Computed values

Formula  Symmetry  Case  Method  Remark  Result
SrZnPF  P4/nmm  point defect Li_Zn, in the growth that favours it most  r2SCAN with HSE06 band edges  -  defect formation enthalpy with the Fermi energy at midgap -0.42 eV
LaAuOSe  Cmme  (111) facet, terminated by half a plane of Au, with La beneath, from the bulk band edges  HSE06  -  E_vac − E_CBM 2.05 eV
Ba2InTaO6  Fm-3m  point defect V_O⁰, O-rich  r2SCAN  -  energy of formation 5.25 eV
Mg3TeO6  R-3  point defect F_O, site 18f at 0.03 0.2 0.4, in the growth that favours it most  r2SCAN with HSE06 band edges  further charges may be stable  defect formation enthalpy with the Fermi energy at midgap 0.61 eV
TbPt2Si  Pnma  (010) surface, ending in Pt over TbSi  r2SCAN  -  specific surface energy 1.85 J/m²
Cu2HgSnSe4  Pmn21  (010) surface, ending in 2 Se over 2 Cu  r2SCAN+rVV10  -  scalar surface stress ½ Tr f (positive if tensile) 0.1 N/m
delafossite LaCuO2  R-3m  point defect V_La⁰, La-rich  r2SCAN  -  formation energy without structural relaxation 12.73 eV; Δμ_tot 3 μ_B
B1 MgO  -  point defect In_Mg  HSE06  further charges may be stable  0–0 transition energy for hole capture starting from charge state 0 5.85 eV; relaxation energy for hole capture in charge state 0 1.35 eV; mean phonon energy of the q → q + 1 hole-capture transition with q = 0 77 meV; lower-bound estimate of the Huang–Rhys parameter S for hole trapping in charge state 0 17.6; classical NMP hole-capture barrier (initial charge state 0) 3.77 eV; peak photon energy emitted if hole capture by the 0 charge state is radiative 4.51 eV
ScTi2Cu4  I4/mmm  (101) surface, ending in Cu over Ti  r2SCAN  -  work function 3.93 eV
CaMg5As4  P-3m1  (0001) surface, ending in half a plane of Mg over As, from the bulk band edges  HSE06  -  E_vac − E_CBM 2.33 eV
CaNiSi2O6  C2/c  (110) surface, ending in O over Ni  r2SCAN+U  -  energy of filled surface states above the top of the valence band 0.20 eV; surface LUMO depth below the bulk conduction band minimum 0.78 eV; scalar surface stress ½ Tr f (positive if tensile) 1.4 N/m
MgAs2Se4  R-3m  -  HSE06  -  computed electronic band gap of a single layer 1.35 eV
YAlTeO6  P-31c  O vacancy, in the growth that favours it most  r2SCAN with HSE06 band edges  further charges may be stable  defect formation enthalpy with the Fermi energy at midgap 2.09 eV
SnO2  P42/mnm  migration of the potassium interstitial, rutile, 1+ charge state  r2SCAN  -  [0 0 1] migration barrier 0.03 eV; migration barrier ΔEm in all three dimensions (upper limit) 1.99 eV
CaZn2Sb2  P-3m1  (0001) facet, Zn-terminated, with Sb beneath  r2SCAN+rVV10  -  specific surface energy 0.48 J/m²
La6P2Se3S  C2/m  (001) facet, La-terminated, with Se, La, P, La, Se, La and P beneath  r2SCAN+rVV10  -  work function 2.96 eV
LaPd2Si2  I4/mmm  (103) facet, Pd-terminated, with Si beneath  r2SCAN  -  scalar surface stress ½ Tr f (positive if tensile) 0.8 N/m
Bi12SiO20  I23  Cl on O's site, site 8c at 0.2 0.2 0.2  DD-RSH-CAM  further charges may be stable  transition level ε(+/0) measured from the VBM 4.07 eV; transition level ε(+/0) measured down from the CBM 0.19 eV
Al11O15N  P1  point defect C_N  HSE06  -  transition level ε(0/-) measured from the VBM 3.07 eV; transition level ε(0/-) measured down from the CBM 2.89 eV
InGaN2  Pmc21  point defect V_N⁰, site 2b at 0.5 0.36 0.14, N-rich  r2SCAN  -  energy of formation 1.51 eV
Sm(NH2SO3)3·2H2O  P-1  (010) facet, terminated by 3 H, with NH2O beneath, from the bulk band edges  r2SCAN+rVV10  4f levels left out  E_vac − E_CBM 1.02 eV
Ag2BeGeS4  I-4  (001) facet, terminated by half a plane of AgBe, with 2 S beneath, from the bulk band edges  r2SCAN  -  ionization potential 6.42 eV
AgCoS2  R-3m  (10-14) facet, S-terminated, with AgCo beneath  r2SCAN  -  displacement of surface sulfur atoms away from the middle of the slab -0.17 Å
LaSn3S6  P21/m  (100) surface, ending in Sn over S  r2SCAN+rVV10  -  work function 5.17 eV
4H-SnS2  P63mc  Ga on Sn's site, in the growth that favours it most  r2SCAN+rVV10 with HSE06 band edges  -  defect formation enthalpy with the Fermi energy at midgap 1.15 eV
AgAl3As2Se2  P-4m2  point defect V_Al, site 2f at 0.5 0.5 0.26  r2SCAN with HSE06 band edges  -  transition level ε(2+/+) measured from the VBM 0.03 eV; transition level ε(2+/+) measured down from the CBM 2.04 eV; transition level ε(+/-) measured from the VBM 0.52 eV; transition level ε(+/-) measured down from the CBM 1.54 eV; transition level ε(-/2-) measured from the VBM 0.88 eV; transition level ε(-/2-) measured down from the CBM 1.18 eV
ZnRhF6  R-3  (0001) surface, ending in Zn over 3 F, from the bulk band edges  HSE06  -  ionization potential 10.97 eV
WS2  P63/mmc  migration of the chlorine interstitial, bulk 2H, 1+ charge state  r2SCAN  -  2D migration barrier in the (0 0 1) plane 0.09 eV
θ-Al2O3  -  Mg_Al-V_Al  HSE06  the host may rearrange around Mg_Al–v_Al(+1); Mg_Al–v_Al can rearrange into a lower defect  metastable transition level ε(+/0) measured from the VBM 1.36 eV; metastable transition level ε(+/0) measured down from the CBM 5.21 eV
beta-Ga2O3  -  Al_Ga-C_O  HSE06  Al_Ga–C_O(+2) has rearranged away from the named sites; the host may rearrange around Al_Ga–C_O(+2)  transition level ε(2+/0) measured from the VBM 2.45 eV; transition level ε(2+/0) measured down from the CBM 1.74 eV
diamond cubic Si  Fd-3m  P_Si-Ni_i  r2SCAN  -  binding energy Eb (isolated defects minus complex) for (P_Si-Ni_i)⁺ from P_Si⁺ + Ni_i⁰ -0.05 eV
BaMnB2O5  P21/c  (100) facet, O-terminated, with Ba beneath  r2SCAN+U  -  displacement of surface oxygen atoms away from the middle of the slab -0.27 Å